Calculated properties

According to PBE, Bi on the Te site (BiTe) in Rb2NiTe2 (C2/m, #12) (1 in 14) has an a of 9.083 Å, a b-axis length of 10.93 Å, a c lattice constant of 3.930 Å, a doped-site bond distance d_avg, averaged over the 2 nearest neighbours of 2.622 Å and an atomic volume change ΔΩ/Ω_0 of 0.862 %.
At the PBEsol level, MgZn2O3 (P-3m1, #164) (under +3% of biaxial strain in the (0001) plane ({111} on the underlying cubic axes)) shows an a of 3.102 Å and a c lattice constant of 7.174 Å.
According to PBEsol, Al substituting for Zn in Hf2CuZnSi4 (P-4m2) (1 in 4) has an a of 3.669 Å, a c lattice constant of 8.933 Å, a doped-site bond distance d_avg, averaged over the 8 nearest neighbours of 2.550 Å and an atomic volume change ΔΩ/Ω_0 of 0.226 %.
According to r²SCAN, Ge on the Si site (GeSi) (next to 3 Ni and 6 Pd) in PdNiSi (P-62m, #189) (11.1% Ge) has an a of 6.098 Å, a c lattice constant of 3.512 Å, a doped-site bond distance d_avg, averaged over the 9 nearest neighbours of 2.527 Å and an atomic volume change ΔΩ/Ω_0 of 0.858 %.